* RbMoCl6 (Cm): r2SCAN+U+rVV10 volume 29.1 Å³ per atom
* CaAu2Br8 (I422): r2SCAN+rVV10 hole mass (in the ab plane) 3.1 m_e, hole mass (along c) 1.7 m_e
* Sr2Pt3Zn4Ga (P-4m2, No. 115): r²SCAN plasma frequency 4.73 eV, rms Fermi velocity 6.44 ×10⁵ m/s, resistivity times mean free path 15.1 ×10⁻¹⁶ Ω m², lowest plasma frequency 3.90 eV, highest plasma frequency 5.09 eV, resistivity times mean free path along best axis 12.9 ×10⁻¹⁶ Ω m²
* TiPt9Zn2 (P4/mmm): r²SCAN resistivity times mean free path along worst axis 13.5 ×10⁻¹⁶ Ω m²
* alpha-HgI2 (P42/nmc): r2SCAN+rVV10 shifted to the HSE06 gap refractive index at 589 nm (across c) 2.66, refractive index at 589 nm (along c) 2.63 [measured: refractive index = 2.748 (at 589 nm, in the basal plane, red form), refractive index = 2.455 (single crystal, at 589 nm, along c, 298 K)]
* TlCeGeS4 (P-1, No. 2): r2SCAN+rVV10 site moments (Ce) 0.99 μB
* Ba2AcMoO6 (P2_1/c, No. 14): r2SCAN+U electron mass (along b) 0.70 m_e, electron mass (at 4° from a) 0.82 m_e, electron mass (at 4° from the normal to the ab plane) 3.3 m_e
* NaNp2F8 (P-1, No. 2): r²SCAN magnetisation 0.53 T, spin polarisation at Fermi level 100 %
* Ti2VIn (P4/mmm): r²SCAN unscreened plasma energy of free electrons 2.63 eV, least unscreened plasma energy over polarisations 1.15 eV, lowest plasmon 14.43 eV, sunlight absorbed by an opaque piece 47 %, daylight through a 10 nm film 18 %, width of hyperbolic range 0.00 eV
* LuZn12 (I4/mmm, No. 139): r²SCAN states at the Fermi level per eV per atom of its element (Lu 5d) 0.54, states at the Fermi level per eV per atom of its element (Lu 4f) 0.001, states at the Fermi level per eV per atom of its element (Zn 3d) 0.005
* MgZr6O12 (R-3): r²SCAN energy of formation -3.51 eV per atom
* InTiS2 (R-3m): r²SCAN (remark: metallic, and in good metals electrons carry most of the heat) bulk over shear modulus 2.11, longitudinal sound speed 4.17 km/s, transverse sound speed 2.25 km/s, mean sound speed 2.51 km/s, Debye temperature 269 K, minimum lattice thermal conductivity 0.63 W/(m K)
* Cs2AuHCl6 (I4/mmm, No. 139): r2SCAN+rVV10 shifted to the HSE06 gap onset of direct absorption at 1 per μm 2.96 eV, calculated onset above band gap 0.21 eV, onset of direct absorption at 10 per μm 3.20 eV, direct absorption at 589 nm 0.00 per μm, efficiency of an ideal solar cell 0.5 μm thick by direct absorption 5.1 %
* SrCa8As6 (R-3, No. 148): HSE06 calculated least direct gap 2.25 eV, calculated band gap with spin-orbit coupling 2.04 eV
* CoMo2S4 (C2/c): r²SCAN Curie Weiss temperature -318 K
* KRhBr4 (C2/c): r2SCAN+rVV10 shifted to the HSE06 gap refractive index at 589 nm (nearly perpendicular to the bc plane) 2.13, refractive index at 589 nm (along b) 2.20, refractive index at 589 nm (at 7° from c) 2.29
* UFeGa5 (P4/mmm): r²SCAN bulk modulus 94 GPa
* MgHfAu2 (P4/mmm, No. 123): r²SCAN interband ε2 (3 eV) 7.5, interband ε2 (5 eV) 8.1
* Ba5Y8Mn4O21 (I4/m, No. 87): r2SCAN+U hole mass (in the ab plane) 45 m_e, hole mass (along c) 24 m_e
* Tl3ZrSb3S8 (R-3m, No. 166): r2SCAN+rVV10 electron mass (in the ab plane) 0.21 m_e, electron mass (along c) 0.19 m_e
* TlCuPaS4 (P2_1/m, No. 11): r²SCAN mean Bader basin volume (Tl) 30.2 Å³, mean Bader basin volume (Cu) 12.2 Å³, mean Bader basin volume (Pa) 18.2 Å³, mean Bader basin volume (S) 24.5 Å³
* Y2Rh4Ge3Sb (P-4m2, No. 115): r²SCAN calculated band gap with spin-orbit coupling 0.00 eV
* Pt5Ga2Al (Pbam, No. 55): r²SCAN plasma frequency 3.80 eV, rms Fermi velocity 5.47 ×10⁵ m/s, resistivity times mean free path 20.2 ×10⁻¹⁶ Ω m², lowest plasma frequency 3.32 eV, highest plasma frequency 4.53 eV, resistivity times mean free path along best axis 15.6 ×10⁻¹⁶ Ω m²
* Rb (Im-3m): r²SCAN colour CIELAB (L*) 93, colour CIELAB (a*) -1, colour CIELAB (b*) 6, colour CIELAB (C*) 6